Task: estimate the r2SCAN+rVV10 result for Ti3CN2 [I4/mmm].
Answer: density of states within about 0.2 eV of the Fermi level 0.343 states/eV per atom

Task: estimate the r²SCAN result for the (010) surface of Hf3CoPd2Ge3 [Amm2] (17.7 Å film).
Answer: density of states within about 0.2 eV of the Fermi level 0.477 states/eV per atom

Task: estimate the optB86b-vdW result for IrPtSi$_{2}$(001) surface [P2$_{1}$/m, monoclinic] (12.2 Å film).
Answer: density of states within about 0.2 eV of the Fermi level 0.306 states/eV per atom

Q: What does PBE give for GeSi$_{4}$C(010) surface [Imm2, orthorhombic] (7.3 Å film)?
A: The density of states within about 0.2 eV of the Fermi level is 0.200 states/eV per atom.

Task: estimate the LDA result for an isolated sheet of ZrSnSe$_{2}$Te$_{2}$ [P2/m, monoclinic] (1 layer) (remark: doubtful).
Answer: density of states within about 0.2 eV of the Fermi level 0.287 states/eV per atom

Q: What does PBE+rVV10L give for MoReS$_{2}$Te$_{2}$ [Cm, monoclinic]?
A: The density of states within about 0.2 eV of the Fermi level is 0.438 states/eV per atom.

Task: estimate the PBEsol result for a (111) film of Pt (about 12 Å thick, with Cu for the outermost Pt).
Answer: density of states within about 0.2 eV of the Fermi level 1.144 states/eV per atom

Task: estimate the PBE+D4 result for AlCu [P2$_{1}$/m, monoclinic].
Answer: density of states within about 0.2 eV of the Fermi level 0.207 states/eV per atom

Task: estimate the r²SCAN result for MgPb [Pmma, orthorhombic] (remark: doubtful).
Answer: density of states within about 0.2 eV of the Fermi level 0.371 states/eV per atom

Q: What does r²SCAN give for MnCo$_{2}$(0001) surface [P$\bar{3}$m1, trigonal] (11.8 Å film) (remark: doubtful)?
A: The density of states within about 0.2 eV of the Fermi level is 1.452 states/eV per atom.

Q: What does AM05 give for TaN [P6$_{3}$/mmc, hexagonal]?
A: The density of states within about 0.2 eV of the Fermi level is 0.170 states/eV per atom and the mean Fermi velocity is 4.441 10⁵ m/s.

Q: What does PBEsol give for PdNiGeSi(010) surface [P2$_{1}$/m, monoclinic] (5.1 Å film) (remark: doubtful)?
A: The density of states within about 0.2 eV of the Fermi level is 0.414 states/eV per atom.

Task: estimate the PBEsol result for Si$_{5}$C$_{2}$Ge$_{3}$(100) surface [I$\bar{4}$m2, tetragonal] (7.2 Å film).
Answer: density of states within about 0.2 eV of the Fermi level 0.198 states/eV per atom

Q: What does revPBE+SOC give for TaVC2 [P4/mmm]?
A: The density of states within about 0.2 eV of the Fermi level is 0.501 states/eV per atom and the mean Fermi velocity is 5.178 10⁵ m/s.

Task: estimate the PBE result for a thin (0001)-oriented layer of Pb (about 12 Å thick, with In for the outermost Pb) (remark: doubtful).
Answer: density of states within about 0.2 eV of the Fermi level 0.687 states/eV per atom

Task: estimate the LDA result for the (001) surface of rock-salt ZrC [Fm-3m] (7.1 Å film).
Answer: density of states within about 0.2 eV of the Fermi level 0.189 states/eV per atom

Q: What does PBEsol give for HfV$_{3}$ [Cmmm, orthorhombic]?
A: The density of states within about 0.2 eV of the Fermi level is 1.526 states/eV per atom.

Task: estimate the RPBE result for ZrCuSiAs [P4/nmm, tetragonal].
Answer: density of states within about 0.2 eV of the Fermi level 0.177 states/eV per atom

Q: What does PBE give for ZnSiPAs [R3m, rhombohedral]?
A: The density of states within about 0.2 eV of the Fermi level is 0.276 states/eV per atom and the mean Fermi velocity is 4.329 10⁵ m/s.

Q: What does r²SCAN give for AuCu3-type YSn$_{3}$(111) surface [Pm$\bar{3}$m, cubic] (13.4 Å film) (remark: doubtful)?
A: The density of states within about 0.2 eV of the Fermi level is 0.487 states/eV per atom.

Q: What does PBE give for Ni$_{2}$AsBi [P$\bar{6}$m2, hexagonal]?
A: The density of states within about 0.2 eV of the Fermi level is 0.673 states/eV per atom and the mean Fermi velocity is 5.128 10⁵ m/s.

Q: What does PBEsol give for TiNbN$_{2}$ [P3m1, trigonal]?
A: The density of states within about 0.2 eV of the Fermi level is 0.691 states/eV per atom and the mean Fermi velocity is 2.883 10⁵ m/s.

Q: What does RPBE give for SnP(100) surface [I4mm, tetragonal] (9.5 Å film)?
A: The density of states within about 0.2 eV of the Fermi level is 0.611 states/eV per atom.

Q: What does PBE give for IrNiSi$_{2}$(010) surface [Pmc2$_{1}$, orthorhombic] (6.0 Å film)?
A: The density of states within about 0.2 eV of the Fermi level is 0.640 states/eV per atom.